{"compound": "{Y6Ca4Lu2}[Al4Hf4](Al12)O48:Ce", "method": "VASP (LDA)", "luminescence photon energy ħω_em [eV]": 2.594, "vibrational linewidth at 300 K [meV]": 226}
{"compound": "Ce center in the {Lu7Ca4Y1}[Al4Hf4](Al12)O48 lattice", "method": "VASP (LDA)", "luminescence photon energy ħω_em [eV]": 2.675, "vibrational linewidth at 300 K [meV]": 222}
{"compound": "Ce center in the {Y9Ca3}[Hf4Mg4](Al9Si3)O48 lattice", "method": "VASP (LDA)", "luminescence photon energy ħω_em [eV]": 2.389, "vibrational linewidth at 300 K [meV]": 274}
{"compound": "Ce center in the {Y7Ca5}[Mg5Hf3](Si7Al5)O48 lattice", "method": "ΔSCF with PBEsol", "luminescence photon energy ħω_em [eV]": 2.376}
{"compound": "Ce center in the {Ca6Tb6}[Al4Zr4](Al10Si2)O48 lattice", "method": "VASP (LDA)", "luminescence photon energy ħω_em [eV]": 2.640, "vibrational linewidth at 300 K [meV]": 221}